At the hybrid DFT (HSE06) level, NiCuSn (space group I4mm) (external pressure of 8 GPa) shows a theoretical E_gap of 0.0 eV.
According to DFT (PBEsol), LiAgPb2S3 (space group Cm) has a ρ_calc of 6.504 g/cm^3, a mean NN distance of 2.523 Å, a lattice constant a of 13.03 Å, a b-axis length of 4.169 Å, a c of 6.634 Å and a conventional-cell β of 117.6 deg.
At the PET-OMat-S (machine-learned potential) level, PdFe6 (space group C2/m) (remark: without LO-TO splitting) shows a highest Γ-point phonon frequency of 276 cm⁻¹.
According to DFT (r2SCAN), Sc4C3 (space group I-43d) ((001) plane strained biaxially by +0.5%) has a ΔE vs. the undeformed cell of 0.453 meV per atom and a mean in-plane stress (negative in compression) of 1.199 GPa.
According to hybrid DFT (HSE06), Cs2CaPbBr6 (space group Fm-3m) has a lattice constant a of 11.73 Å, a ρ_calc of 4.088 g/cm^3 and a mean NN distance of 3.139 Å.
According to r2SCAN0, Al6P2AsSb3 (space group P3m1) has a theoretical E_gap of 1.8 eV.
According to rev-vdW-DF2, Hf2ZrSn2Se10 (space group P-3m1) has an average volume per atom of 26 A^3/atom.
At the DFT (PBEsol) level, MnCo4Pt (space group P2/m) (+3% uniaxial strain parallel to [100]) shows a magnetic moment per atom of 1.7 μ_B/atom.
According to hybrid DFT (HSE06), ordered Ba0.25Ca0.75Se (space group Cmmm) (with the lattice vectors of BaCa3S4) has a compression modulus of 75 GPa.
According to DFT (PBEsol), Mo2AlCo5 (space group Amm2) has a density of states within about 0.2 eV of the Fermi energy of 0.983 states/eV per atom, a spin polarization ratio near the Fermi energy of 4.83 % and a highest spin magnetic moment among all atomic sites of 0.261 Bohr magnetons.
At the DFT (PBEsol) level, Mn6BSi2 (space group P-62m) (AFM stacking of FM (0001) layers) shows a density of states within about 0.2 eV of the Fermi energy of 0.794 states/eV per atom, a spin polarization ratio near the Fermi energy of 53.92 %, a highest spin magnetic moment among all atomic sites of 2.011 Bohr magnetons and an energy difference ΔE with respect to the ferromagnetically initialised state of 0.00 meV per Mn atom.
At the r2SCAN+D3(BJ) level, Cu3NO4 (space group P-3m1) (remark: doubtful: the gap is so narrow that the bands may be inverted) shows a m_e* of 0.67 mₑ.
According to DFT (PBEsol), ordered Zn0.5Cd0.5O2 (space group P21/c) has an E_form of -0.7 eV per atom.
At the PET-OMat-S (machine-learned potential) level, Pb3CdS4 (space group Pmm2) shows a lowest q = 0 optical phonon frequency ν_opt (minus sign if imaginary) of 31.79 cm⁻¹.
At the HISS level, V6MnCo (space group Cmmm) (atomic ordering with Cmmm symmetry) shows a theoretical E_gap of 0.0 eV.
According to TASK, Mg2BeCd3Te6 (space group P3m1) (-1.5% biaxial strain in the (0001) plane) has a theoretical minimum vertical band gap of 2.384 eV.